Q: What does G0W0 with the Bethe-Salpeter equation (from r2SCAN) give for shcherbinaite (vanadium pentoxide)?
A: The G0W0-BSE energy of the first direct exciton is 2.57 eV and the computed E_b of the optical-gap exciton is 1.13 eV.

Q: What does G0W0 with the Bethe-Salpeter equation (from r2SCAN) give for monoclinic SnHf2O5 (C2/c)?
A: The G0W0-BSE energy of the first direct exciton is 3.66 eV and the computed E_b of the optical-gap exciton is 0.50 eV.